crystal  system  functional  remark  result
α-quartz SiO2(0001) with 9.7 geminal silanols per nm²  etch step (*O)2Si(OH)2 + HF(g) + MeOH(g) → (*O)2SiF(OH) + CH3OH(g) + H2O(g) (HF replacing OH, with MeOH as the proton's relay), 1.44 nm² cell  transition-state theory on ωB97M-V//r²SCAN+rVV10  r2SCAN+rVV10 missed its lab check on barriers; the products lie above the transition state  log10 of the rate coefficient in s⁻¹ for crossing the activation barrier from the adsorbed state, 25 °C 1.3; log10 of the rate coefficient in s⁻¹ for crossing the activation barrier from the adsorbed state, 250 °C 6.0; log10 of the rate coefficient in s⁻¹ for crossing the activation barrier from the adsorbed state, 600 °C 8.6
(0001) face of beta-Si3N4 carrying 6.0 NH2 and 6.0 NH groups per square nanometer  etch step (*N)2(*NH)HfF + HF(g) + H2O(g) → (*N)2HfF2···*NH2 + H2O(g) (HF adding across the Hf-N back bond (to *NH), with H2O as the proton's relay; Hf in place of the reacting Si atom; the site also has a dative bond to *NH), computational cell spanning 1.50 nm² in the surface plane  transition-state theory on RPBE//r²SCAN+rVV10  r2SCAN+rVV10 missed its lab check on barriers  log₁₀[k(25 °C)/s⁻¹] for reaction from the adsorbed complex 2.6; log₁₀[k(250 °C)/s⁻¹] for reaction from the adsorbed complex 7.2; log₁₀[k(600 °C)/s⁻¹] for reaction from the adsorbed complex 9.6